According to DFT-PBEsol, As2 Ca1 Cr1 Ni1 (I4̄m2) (spins 120° spiral) (remark: doubtful) has a ΔE relative to the FM-initialised state of 104.9 meV per Cr atom.